Calculated properties

transition-state theory on optB88-vdW//r2SCAN+rVV10 predicts that the reaction FC6H4NH2 → C6H5FN* + H* (by N-H scission, opening one of the surface's Si-O bonds) on methylated amorphous SiO2 (a model of SiOCH), with 2.8 Si-CH3 and 1.4 OH per nm² (1.45 nm² cell, gas at 10 Pa) (remark: r2SCAN+rVV10 missed its lab check on sticking probabilities; one patch of a glass that a learned potential made; the product can fall back, so it assumes a further step that takes 1 s; the slab may have a lower form) has a log10 of the net rate per site in s⁻¹, ignoring competing reactions (150 °C) of -8.3, a log10 of the net rate per site in s⁻¹, ignoring competing reactions (250 °C) of -9.3, a log10 of the net rate per site in s⁻¹, ignoring competing reactions (350 °C) of -10.0 and a log10 of the net rate per site in s⁻¹, ignoring competing reactions (450 °C) of -10.5.

transition-state theory on r2SCAN+rVV10 predicts that the reaction O-H* + HfCp(NMe2)3 → O-Hf(C5H5)(NMe2)2* + HNMe2 (HfCp(NMe2)3 = (cyclopentadienyl)tris(dimethylamido)hafnium) at a full inhibitor layer of butyltrihydroxysilane (bound by Si(nBu)(OH)3 + OH* → SiC4H11O3* + H2O; 4.2 per nm²) on amorphous HfO2 with 6.7 OH per nm² (1.19 nm² cell, gas at 10 Pa) (remark: not checked against measurements; from a constrained structure, not a true saddle; one patch of a glass that a learned potential made; the final products' energy is unknown; the reference layer relaxed to a lower form; with estimated vibrations) has a log10 of the net rate per site in s⁻¹, ignoring competing reactions (150 °C) of -82.1, a log10 of the net rate per site in s⁻¹, ignoring competing reactions (250 °C) of -67.8 and a log10 of the net rate per site in s⁻¹, ignoring competing reactions (350 °C) of -58.1.

transition-state theory on optB88-vdW//r2SCAN+rVV10 gives the reaction C3H7Si* → C3H7* + Si* at a full inhibitor layer of trichloro(propyl)silane (bound by Si(nPr)Cl3 → SiC3H7* + 3 Cl*; 1.3 per nm²) on bare W(110) (1.48 nm² cell) (remark: r2SCAN+rVV10 missed its lab check on layers' densities and losses; the product can fall back, so it assumes a further step that takes 1 s; the products may lie far above their lowest places) a log10 of the net rate per site in s⁻¹, ignoring competing reactions (150 °C) of -15.1, a log10 of the net rate per site in s⁻¹, ignoring competing reactions (250 °C) of -12.2, a log10 of the net rate per site in s⁻¹, ignoring competing reactions (350 °C) of -10.2 and a log10 of the net rate per site in s⁻¹, ignoring competing reactions (450 °C) of -8.8.

transition-state theory on optB88-vdW//r2SCAN+rVV10 gives the reaction Ru(EtCp)2 → Ru(EtCp)* + EtCp* (Ru(EtCp)2 = bis(ethylcyclopentadienyl)ruthenium) on amorphous Ta2O5 with 4.7×10¹⁴ OH/cm² (1.27 nm² surface unit cell, gas-phase pressure of 10 Pa) (remark: r2SCAN+rVV10 missed its lab check on sticking probabilities; a lower path may exist; one patch of a glass that a learned potential made; the product can fall back, so it assumes a further step that takes 1 s; the slab has a lower form; with estimated vibrations) a log10 of the net rate per site in s⁻¹, ignoring competing reactions (150 °C) of -28.9, a log10 of the net rate per site in s⁻¹, ignoring competing reactions (250 °C) of -23.9, a log10 of the net rate per site in s⁻¹, ignoring competing reactions (350 °C) of -22.2 and a log10 of the net rate per site in s⁻¹, ignoring competing reactions (450 °C) of -21.3.

transition-state theory on HSE06-D3(BJ)//r2SCAN+rVV10 predicts that the reaction N-H* + Ru(EtCp)2 → N-Ru(EtCp)* + EtCpH (Ru(EtCp)2 = bis(ethylcyclopentadienyl)ruthenium) at a full inhibitor layer of hexafluoroacetylacetone (enol) (bound by Hhfac + NH2* → C5HO2F6* + NH3; 1.7 per nm²) on a-Si3N4 with 4.3 NH2/nm² and 4.3 NH/nm² (1.16 nm² surface unit cell, gas-phase pressure of 10 Pa) (remark: not checked against measurements; its edge-sharing tetrahedra may be unusually reactive; one patch of a glass that a learned potential made; the slab has a lower form; with estimated vibrations) has a log10 of the net rate per site in s⁻¹, ignoring competing reactions (150 °C) of -36.8, a log10 of the net rate per site in s⁻¹, ignoring competing reactions (250 °C) of -29.2 and a log10 of the net rate per site in s⁻¹, ignoring competing reactions (350 °C) of -24.4.

transition-state theory on rev-vdW-DF2//r2SCAN+rVV10 gives the reaction O-H* + APTES → O-Si(OEt)2(C3H8N)* + EtOH (APTES = (3-aminopropyl)triethoxysilane) on amorphous Al2O3 with 7.2×10¹⁴ OH/cm² (1.11 nm² surface unit cell, gas-phase pressure of 10 Pa) (remark: this method missed its lab check on sticking probabilities; crowded by its periodic images; one patch of a glass that a learned potential made; the slab has a lower form) a log10 of the net rate per site in s⁻¹, ignoring competing reactions (150 °C) of -1.3, a log10 of the net rate per site in s⁻¹, ignoring competing reactions (250 °C) of 1.2, a log10 of the net rate per site in s⁻¹, ignoring competing reactions (350 °C) of 1.5 and a log10 of the net rate per site in s⁻¹, ignoring competing reactions (450 °C) of 0.6.

transition-state theory on r2SCAN+rVV10 predicts that the reaction WCl5 → WCl4* + Cl* at a full inhibitor layer of bis(dimethylamino)dimethylsilane (bound by SiMe2(NMe2)2 → SiC4H12N* + C2H6N*; 1.1 per nm²), less one molecule per cell, on bare (100) face of TiN (1.78 nm² surface unit cell, gas-phase pressure of 10 Pa) (remark: not checked against measurements; its electronic state is in doubt; the product can fall back, so it assumes a further step that takes 1 s; with estimated vibrations) has a log10 of the net rate per site in s⁻¹, ignoring competing reactions (250 °C) of 0.4, a log10 of the net rate per site in s⁻¹, ignoring competing reactions (400 °C) of 0.5 and a log10 of the net rate per site in s⁻¹, ignoring competing reactions (550 °C) of 0.6.

transition-state theory on r2SCAN+rVV10 gives the reaction [C4H10O3P]H* + HfCl4 → [C4H10O3P]HfCl3* + HCl at a full inhibitor layer of butylphosphonic acid (bound by BuPO3H2 → PC4H10O3* + ½ H2; 5.7 per nm²), less one molecule per cell, on bare Ru(0001) (1.57 nm² cell, gas at 10 Pa) (remark: not checked against measurements; from a constrained structure, not a true saddle; the reference layer relaxed to a lower form; the top may be a constrained point on the way into the layer; with estimated vibrations) a log10 of the net rate per site in s⁻¹, ignoring competing reactions (150 °C) of -12.7, a log10 of the net rate per site in s⁻¹, ignoring competing reactions (250 °C) of -10.2 and a log10 of the net rate per site in s⁻¹, ignoring competing reactions (350 °C) of -8.5.

transition-state theory on rev-vdW-DF2//r2SCAN+rVV10 predicts that the reaction MoCl4* + H2 → MoHCl3* + HCl on hydroxylated monoclinic ZrO2(-111), with 4.5 bridging OH per nm², carrying the product of MoCl5 → MoCl4* + Cl* (1.33 nm² surface unit cell, gas-phase pressure of 10 Pa) (remark: not checked against measurements; an unconfirmed saddle; the precursor's own reaction is doubtful; the reference surface relaxed to a lower form; with estimated vibrations) has a log10 of the net rate per site in s⁻¹, ignoring competing reactions (150 °C) of -13.2, a log10 of the net rate per site in s⁻¹, ignoring competing reactions (250 °C) of -10.0, a log10 of the net rate per site in s⁻¹, ignoring competing reactions (350 °C) of -7.9 and a log10 of the net rate per site in s⁻¹, ignoring competing reactions (450 °C) of -6.3.

transition-state theory on rev-vdW-DF2//r2SCAN+rVV10 predicts that the reaction Ru(tmm)(CO)3 → Ru(tmm)(CO)2* + CO* (Ru(tmm)(CO)3 = tricarbonyl(trimethylenemethane)ruthenium) at a full inhibitor layer of butanethiol (bound by BuSH → C4H9S* + ½ H2; 6.1 per nm²), less one molecule per cell, on clean Cu(111) (1.48 nm² surface unit cell, gas-phase pressure of 10 Pa) (remark: not checked against measurements; from a constrained structure, not a true saddle; the inhibitors move aside, over an unknown barrier; the product can fall back, so it assumes a further step that takes 1 s; with estimated vibrations) has a log10 of the net rate per site in s⁻¹, ignoring competing reactions (150 °C) of -44.3, a log10 of the net rate per site in s⁻¹, ignoring competing reactions (250 °C) of -38.3 and a log10 of the net rate per site in s⁻¹, ignoring competing reactions (350 °C) of -34.3.